Computed values

Calculations on the reaction O-AlMe2* + O3 → O-AlMe(CH2-OOOH)* (oxidant's insertion; following O-H* + AlMe3 → O-AlMe2* + CH4; the grafted Al is bonded to one O and one OH of the surface) on α-cristobalite SiO2(101) with 4.9 Q3 silanols (single Si-OH) per nm² (surface cell area 1.63 nm²) with RPBE//r2SCAN+rVV10 (remark: not checked against measurements; a lower path may exist; one determinant describes ozone poorly) yield an activation barrier (from the adsorbed state) of 0.91 eV, a transition-state energy (relative to the separated reactants) of 0.87 eV and a reverse barrier of 1.81 eV.